We ran r2SCAN with hybrid band edges on the 4H-SiC–Y0.7Mg0.3O1.35 interface (remark: a learned potential made the glass) and found that its valence band offset (barrier for holes) is 2.59 eV.

When the GaN–AlHoO3 interface is calculated with r2SCAN with hybrid band edges (remark: a learned potential made the glass; 4f levels left out), the valence band offset (barrier for holes) is 1.36 eV.

We ran r2SCAN with HSE06 band edges on HfSiO4 with a Sb3Ta overlayer (remark: a learned potential made the glass; doubtful) and found that its Schottky barrier Φ_p is 4.03 eV.

When HfO2 with a Sn3Ba overlayer is calculated with r2SCAN with HSE06 band edges (remark: a learned potential made the glass; doubtful), the Schottky barrier Φ_p is 4.43 eV.

We ran r2SCAN with HSE06 band edges on Co3Sr on amorphous ZrO2 (remark: a learned potential made the glass; doubtful) and found that its Schottky barrier Φ_p is 4.34 eV.

When ZrO2 with a TiV overlayer is calculated with r2SCAN with HSE06 band edges (remark: a learned potential made the glass; doubtful), the Schottky barrier Φ_p is 4.06 eV.

When cubic PbSe(111) covered by trigonal SiTe2(10-10), lattice match 3 is calculated with r2SCAN+rVV10 with HSE06 band edges (remark: this method failed a lab check: a barrier's change between two metals on one substrate), the Schottky barrier Φ_p is -0.250 eV.

When Ga3Ir on amorphous ZrO2 is calculated with r2SCAN with HSE06 band edges (remark: a learned potential made the glass; doubtful), the Schottky barrier Φ_p is 4.13 eV.